First-principles data

When Sn_Al substitution at the (101)[010] STGB in θ-CuAl2 (solute coverage 4.34 atoms/nm²) is calculated with LAK + Landauer transport (remark: the same calculation in r2SCAN missed its lab check on pure metals' clean boundaries; a lower structure of the clean boundary exists; may not be converged), the solute-induced increase in specific grain boundary resistance is 0.093 fΩ m², the area-specific resistance is 0.770 fΩ m², the mean probability of electron backscattering at the interface is 42.4 % and the G/A (Landauer) is 0.5508 ×10¹⁵ S/m².
When interstitial oxygen at an asymmetric 64° grain boundary in hexagonal close-packed ruthenium, boundary planes (8 -9 1 12)/(3 2 -5 -18) (site at rank 64 of 159 in descending stability according to a machine-learned interatomic potential, solute atoms per area 0.8 nm⁻²) is calculated with r2SCAN + Landauer transport (remark: this method missed its lab check on pure metals' clean boundaries), the solute-induced increase in specific grain boundary resistance is -0.005 fΩ m², the area-specific resistance is 0.687 fΩ m², the mean probability of electron backscattering into the (8 -9 1 12) grain for incidence from that grain is 53.3 %, the mean probability of electron backscattering into the (3 2 -5 -18) grain for incidence from that grain is 55.2 % and the G/A (Landauer) is 0.7900 ×10¹⁵ S/m².
We ran r2SCAN + Landauer transport on the Σ3 (111) symmetric tilt grain boundary about the [1-10] axis in CsCl-type NiAl, with Cl substituting for Al (solute coverage 1.76 atoms/nm²) (remark: this method missed its lab check on pure metals' clean boundaries; may not be converged) and found that its solute-induced increase in specific grain boundary resistance is 0.447 fΩ m², its area-specific resistance is 1.15 fΩ m², its mean probability of electron backscattering at the interface is 55.3 % and its G/A (Landauer) is 0.4827 ×10¹⁵ S/m².
We ran LAK + Landauer transport on C atom occupying an interstitial site at the asymmetric Σ23 (5 -14 3)/(-5 -13 6) interface between bcc Mo grains misoriented by 40.5° (site at rank 78 of 82 in descending stability according to a machine-learned interatomic potential, solute atoms per area 0.66 nm⁻²) (remark: the same calculation in r2SCAN missed its lab check on pure metals' clean boundaries) and found that its solute-induced increase in specific grain boundary resistance is 0.111 fΩ m², its area-specific resistance is 1.09 fΩ m², its mean probability of electron backscattering into the (5 -14 3) grain for incidence from that grain is 56.4 %, its mean probability of electron backscattering into the (-5 -13 6) grain for incidence from that grain is 55.6 % and its G/A (Landauer) is 0.5157 ×10¹⁵ S/m².
When Sc-decorated Σ5 (210)[001] symmetric tilt GB in face-centred cubic Rh (taking the place of rhodium atoms, 1.24 solute atoms per square nanometre) is calculated with LAK + Landauer transport (remark: the same calculation in r2SCAN missed its lab check on pure metals' clean boundaries; may not be converged), the solute-induced increase in specific grain boundary resistance is 0.067 fΩ m², the area-specific resistance is 0.369 fΩ m², the mean probability of electron backscattering at the interface is 46.7 % and the G/A (Landauer) is 1.265 ×10¹⁵ S/m².
We ran PBEsol + Landauer transport on oxygen at a Σ7 (321)[-111] symmetrical tilt grain boundary in face-centered cubic copper (interstitially segregated, 4.18 solute atoms per square nanometre) (remark: the same calculation in r2SCAN missed its lab check on pure metals' clean boundaries; the solute changed the boundary's structure; may not be converged) and found that its solute-induced increase in specific grain boundary resistance is 0.505 fΩ m², its area-specific resistance is 0.660 fΩ m², its mean probability of electron backscattering at the interface is 43.0 % and its G/A (Landauer) is 0.6521 ×10¹⁵ S/m².
We ran LAK + Landauer transport on O occupying an interstitial site at the (113) twin boundary of C54-structured TiSi2 (2.79 nm⁻² solute, setting a < b < c) (remark: the same calculation in r2SCAN missed its lab check on pure metals' clean boundaries; may not be converged) and found that its solute-induced increase in specific grain boundary resistance is 0.55 fΩ m², its area-specific resistance is 2.21 fΩ m², its mean probability of electron backscattering at the interface is 57.1 % and its G/A (Landauer) is 0.2587 ×10¹⁵ S/m².
We ran PBEsol + spin-orbit coupling + Landauer transport on the bcc W Σ7(321)[-111] symmetric tilt GB with O solute (interstitially segregated, 5.32 solute atoms per square nanometre) (remark: the same calculation in r2SCAN missed its lab check on pure metals' clean boundaries; the solute changed the boundary's structure; may not be converged) and found that its solute-induced increase in specific grain boundary resistance is 0.61 fΩ m², its area-specific resistance is 1.89 fΩ m², its mean probability of electron backscattering at the interface is 59.4 % and its G/A (Landauer) is 0.3145 ×10¹⁵ S/m².
When Cu at the Σ5 (310)[001] symmetric tilt grain boundary in fcc Al (interstitial, 3.96 solute atoms per nm²) is calculated with LAK + Landauer transport (remark: the same calculation in r2SCAN missed its lab check on pure metals' clean boundaries; may not be converged), the solute-induced increase in specific grain boundary resistance is 0.086 fΩ m², the area-specific resistance is 0.436 fΩ m², the mean probability of electron backscattering at the interface is 38.1 % and the G/A (Landauer) is 0.8733 ×10¹⁵ S/m².
We ran PBEsol + Landauer transport on Cl substituting for Si at the (011) twin boundary in MnP-type NiSi (1.51 solute atoms per nm²) (remark: the same calculation in r2SCAN missed its lab check on pure metals' clean boundaries; may not be converged) and found that its solute-induced increase in specific grain boundary resistance is 0.15 fΩ m², its area-specific resistance is 1.93 fΩ m², its mean probability of electron backscattering at the interface is 52.4 % and its G/A (Landauer) is 0.2712 ×10¹⁵ S/m².
When interstitial C at the asymmetric 52.2° grain boundary (3 -4 0)/(2 -11 10) (Σ75) in CsCl-type RuAl (site ranked 1 of 125 from the most stable by a learned potential, 0.75 solute atoms per nm²) is calculated with r2SCAN + Landauer transport (remark: this method missed its lab check on pure metals' clean boundaries), the solute-induced increase in specific grain boundary resistance is 0.184 fΩ m², the area-specific resistance is 1.52 fΩ m², the mean probability of electron backscattering into the (3 -4 0) grain for incidence from that grain is 67.4 %, the mean probability of electron backscattering into the (2 -11 10) grain for incidence from that grain is 67.5 % and the G/A (Landauer) is 0.4426 ×10¹⁵ S/m².
We ran LAK + Landauer transport on B at the Σ11 (113)[1-10] symmetric tilt grain boundary in fcc Ir (interstitial, 2.72 solute atoms per nm²) (remark: the same calculation in r2SCAN missed its lab check on pure metals' clean boundaries; may not be converged) and found that its solute-induced increase in specific grain boundary resistance is 0.003 fΩ m², its area-specific resistance is 0.301 fΩ m², its mean probability of electron backscattering at the interface is 37.7 % and its G/A (Landauer) is 1.250 ×10¹⁵ S/m².
We ran LDA + Landauer transport on Co substituting for Si at the Σ11 (113)[1-10] symmetric tilt grain boundary in fluorite CoSi2 (2.13 solute atoms per nm²) (remark: the same calculation in r2SCAN missed its lab check on pure metals' clean boundaries; what a magnetic solute adds depends strongly on the functional; the functionals differ on the solute's moment; may not be converged; its magnetic state is unsure) and found that its solute-induced increase in specific grain boundary resistance is -0.37 fΩ m², its area-specific resistance is 1.49 fΩ m², its mean probability of electron backscattering at the interface is 54.7 % and its G/A (Landauer) is 0.3680 ×10¹⁵ S/m².
We ran PBEsol + Landauer transport on substitutional Al on the Ir site at the 52.2° Σ75 (3 -4 0)/(2 -11 10) asymmetric grain boundary in CsCl-type IrAl (antisite coverage 5.95 atoms/nm², most stable arrangement identified) (remark: the same calculation in r2SCAN missed its lab check on pure metals' clean boundaries; includes any change in the boundary's own structure; a lower structure may exist; may not be converged) and found that its solute-induced increase in specific grain boundary resistance is 4.73 fΩ m².